Calculated properties

We ran r²SCAN on TaGe2 [P6222] and found that its net magnetic moment is 0.00 μB/atom.